Computed values

Q: What does r2SCAN give for YNb2Al4 (I4/mmm, no. 139)?
A: The volume is 19 Å³ per atom.

Task: estimate the r2SCAN result for VO2(B) (C2/m).
Answer: density 4.07 g/cm³, energy above competing phases -12 meV/atom and cohesive energy 6.09 eV/atom
In experiments on VO2 (C2/m), the density is 4.05 g/cm³ (VO2(B)). In experiments on VO2 (monoclinic, P21/c), the cohesive energy is 5.9241 eV per atom (0 K).

Q: What does r2SCAN give for MgAl2SiN4 (Pc, no. 7)?
A: The energy of formation is -1.5 eV per atom.

Q: What does r2SCAN give for NiAs-type IrSb?
A: The density is 13.33 g/cm³, the energy above competing phases is 97 meV/atom, the cohesive energy is 5.04 eV/atom and the states at Fermi level is 0.45 per eV per atom.

Task: estimate the the study of doping limits (r²SCAN, against HSE06's band edges) result for La15CuO24 (C2, no. 5).
Answer: n-type doping limit below the conduction-band bottom 0.76 eV

Q: What does r2SCAN give for Ca2AuO2Cl (R-3m)?
A: The net moment is 0.0 μB per atom.

Task: estimate the r²SCAN+rVV10 result for silver tetrafluoroaurate (Cmc21, no. 36).
Answer: energy of formation -1.3 eV per atom

Q: What does r2SCAN give for ScReN3 (R3c) (no spin)?
A: The density is 8.05 g/cm³, the cohesive energy is 5.96 eV/atom and the states at Fermi level is 0.516 per eV per atom.

Task: estimate the r2SCAN result for Y2CuAl3(11-22) (P63/mmc, no. 194).
Answer: surface energy 1.3 J/m²

Task: estimate the r2SCAN result for Sr2CuTeF3 (P4/nmm).
Answer: density 5.35 g/cm³, energy above competing phases 11 meV/atom and cohesive energy 4.79 eV/atom

Task: estimate the HSE06 result for Sr9Ru16O48(O2)2 (P-1).
Answer: computed least direct gap 1.86 eV

Q: What does r2SCAN give for ZrCo3 (Cmcm, no. 63)?
A: The bulk modulus is 160 GPa.

Task: estimate the r²SCAN+rVV10 result for Ge4Se7F2 (C2, no. 5).
Answer: shear modulus 9 GPa and Young's modulus 24 GPa

Q: What does r2SCAN give for Ta3Ga2C2(0001) (R-3m, no. 166)?
A: The surface energy is 1.3 J/m².

Task: estimate the r²SCAN+U+rVV10 result for LaCuO2 (P21/m, no. 11).
Answer: energy of formation -2.4 eV per atom

Q: What does r2SCAN give for MoReOsC (P3m1, no. 156)?
A: The volume is 12 Å³ per atom.